Computed values

## gas-phase dissociative ionization e⁻ + MoO2Cl2(NHMe2) → MoO2Cl2⁺ + HNMe2 + 2 e⁻
ωB97M-V//ωB97X-D3(BJ) results
remark: not checked against measurements
E$_{th}$ (thermochemical, 0 K): 12.60 eV

## gas-phase ion-pair formation e⁻ + SiCl(OMe) → Si(OMe)⁺ + Cl⁻ + e⁻
B2GP-PLYP-D3(BJ)//ωB97X-D3(BJ) results
remark: not checked against measurements
E$_{th}$ (thermochemical, 0 K): 7.23 eV

## gas-phase dissociative ionization e⁻ + Ca(allyl)2 → Ca(allyl)⁺ + allyl + 2 e⁻
ωB97M-V//ωB97X-D3(BJ) results
remark: not checked against measurements
E$_{th}$ (thermochemical, 0 K): 7.77 eV

## process SbH$_{2}$Cl(g) + e⁻ → SbHCl(g) + H⁺(g) + 2e⁻
CCSD(T)//ωB97X-D3(BJ) results
remark: not checked against measurements
E$_{th}$ (thermochemical, 0 K): 16.30 eV